DFT results

compound; space group; system; theory; remark; result
Ni8InAu3Zn4; Immm; -; r2SCAN meta-GGA; -; D(E) averaged from about 0.4 eV below to about 0.4 eV above EF 0.629 states/eV per atom
Hf4NbMoC4N2; C2; -; mBEEF; -; D(E) averaged from about 0.4 eV below to about 0.4 eV above EF 0.335 states/eV per atom
Rh3Co7; P-6m2; zinc substitutional on cobalt (site 3 of 4), 14.3% Zn doping; HSEsol; doubtful: the run may have ended in a false, metastable or unconverged electronic or spin state; "D(E) averaged from about 0.4 eV below to about 0.4 eV above EF 0.416 states/eV per atom; spin polarization near EF -32.85 %; cell spin magnetic moment 13.49 Bohr magnetons; largest single-site spin moment (m_max) 2.182 Bohr magnetons"
Ti2NbAl9; I4/mmm; neutral Nb-on-Ti antisite, 48-atom cell; r²SCAN+SOC; -; D(E) averaged from about 0.4 eV below to about 0.4 eV above EF 0.314 states/eV per atom
TiV3O8; P1; iron substitutional on vanadium (site 1 of 3), 1-in-9 replacement; r2SCAN meta-GGA; doubtful: the average over energy may be far from the value at the Fermi level itself, and can even change the other way; "D(E) averaged from about 0.4 eV below to about 0.4 eV above EF 0.218 states/eV per atom; spin polarization near EF 65.92 %"
TaW2N3; P3m1; neutral N vacancy (site 4 of 6), 48-atom cell; r2SCAN meta-GGA; -; D(E) averaged from about 0.4 eV below to about 0.4 eV above EF 0.520 states/eV per atom
Sc4ZnN3; P63/mmc; carbon substitutional on nitrogen (site 2 of 2), 16.7% C doping; HSE06 hybrid DFT; -; D(E) averaged from about 0.4 eV below to about 0.4 eV above EF 0.264 states/eV per atom
TiNi4Al5; P4/mmm; -; rMS-RPBEl; -; D(E) averaged from about 0.4 eV below to about 0.4 eV above EF 0.497 states/eV per atom
Fe2Si3; P-3m1; aluminum substitutional on iron, 1-in-18 replacement; TM; -; D(E) averaged from about 0.4 eV below to about 0.4 eV above EF 0.531 states/eV per atom
CrTa2NbC4; R3m; W substituting for Nb, 1 in 4; AM05; -; "D(E) averaged from about 0.4 eV below to about 0.4 eV above EF 0.445 states/eV per atom; spin polarization near EF 18.19 %; cell spin magnetic moment 6.877 Bohr magnetons; largest single-site spin moment (m_max) 1.938 Bohr magnetons"
BaMg5Al2; Immm; -; MS-PBEl; -; D(E) averaged from about 0.4 eV below to about 0.4 eV above EF 0.407 states/eV per atom
TiAu2; I4/mmm; -; r2SCAN meta-GGA; -; "D(E) averaged from about 0.4 eV below to about 0.4 eV above EF 0.509 states/eV per atom; spin polarization near EF 42.40 %; largest single-site spin moment (m_max) 0.488 Bohr magnetons"
Ti6RhCu; Fmmm; -; r2SCAN meta-GGA; -; D(E) averaged from about 0.4 eV below to about 0.4 eV above EF 0.980 states/eV per atom
V2NbTa2C5; R-3m; neutral Nb-on-V antisite, 40-atom cell; HISS; doubtful: the cells may differ in a second way, such as a distortion that only some of them made, so their differences needn't come from the stated change; D(E) averaged from about 0.4 eV below to about 0.4 eV above EF 0.284 states/eV per atom
Mn2Ir2Co2GaSi; P-4m2; indium substitutional on gallium, 1-in-4 replacement; DFT (PBEsol); -; "D(E) averaged from about 0.4 eV below to about 0.4 eV above EF 0.427 states/eV per atom; spin polarization near EF 71.33 %; cell spin magnetic moment 36.04 Bohr magnetons; largest single-site spin moment (m_max) 3.320 Bohr magnetons"
Ta2WSe4Te2; P3m1; neutral selenium vacancy (site 3 of 4), supercell size: 36 atoms; HSE06 hybrid DFT; doubtful: the cells may differ in a second way, such as a distortion that only some of them made, so their differences needn't come from the stated change; D(E) averaged from about 0.4 eV below to about 0.4 eV above EF 0.324 states/eV per atom